Calculated properties

When a sheet of In6TeS2Se3 is calculated with GGA-PBE, the computed band gap is 1.5 eV.
When monoclinic Bi2Pd is calculated with GGA-PBEsol, the density of states within about 0.2 eV of the Fermi level is 0.365 states/eV per atom.
We ran GGA-PBEsol on a neutral interstitial O atom in Cu3Au-type VIr3 (32 atoms per supercell) and found that its density of states within about 0.4 eV of the Fermi level is 0.662 states/eV per atom.
When a neutral Cu-on-Au antisite in L12 Cu3Au (Pm-3m) (32-atom cell, Cu-rich) is calculated with r²SCAN, the formation energy is 0.2 eV.
When Si5Ge2Sn3 (R3m) is calculated with GFN1-xTB (tight binding), the shear modulus (Hill average) is 26.56 GPa, the Young's modulus (Hill average) is 70.45 GPa, the elastic constant C11 is 102.5 GPa, the elastic constant C12 is 47.98 GPa, the elastic constant C13 is 45.95 GPa and the elastic constant C33 is 126.0 GPa.
When a (10-11)-oriented surface of AuCu4 (R-3m, no. 166) (9.2 Å slab) is calculated with vdW-DF-C09, the density of states within about 0.2 eV of the Fermi level is 0.285 states/eV per atom.
When the (111) surface of In (Im-3m) (4.3 Å film) is calculated with DFT-LDA (remark: doubtful), the density of states within about 0.2 eV of the Fermi level is 0.384 states/eV per atom.
When B4SbP3 (P-43m, no. 215) is calculated with DFT-LDA, the density is 4.221 g/cm³, the mean distance to the nearest neighbour is 2.001 Å, the lattice constant a is 4.664 Å, the mean distance from Sb to its 4 nearest neighbours is 2.150 Å and the mean distance from P to its 4 nearest neighbours is 1.980 Å.
When a (010)-oriented surface of GeSiO4 (P21/c, no. 14) (8.7 Å slab) is calculated with HSE06@PBE, the computed band gap is 4.6 eV.
When Mg0.5Zn0.5O (alloy) is measured, the band gap is 4.5 eV (film, metastable solid solution). When a (11-20)-oriented surface of MgZnO2 (P3m1, no. 156) (6.5 Å slab) is calculated with PBE0@PBE, the computed band gap is 4.8 eV.
When the neutral Ta self-interstitial in TaRuSb (F-43m, no. 216) (relative to the pure elements, supercell of 24 atoms) is calculated with GGA-PBEsol (remark: doubtful: it includes the strain energy of another functional's geometry), the formation energy is 2.5 eV.
We ran r²SCAN on a (100)-oriented surface of ramsdellite MnO2 (Pnma, no. 62) (9.0 Å slab) (remark: not the ground state) and found that its net magnetic moment is 1.0 μB/atom.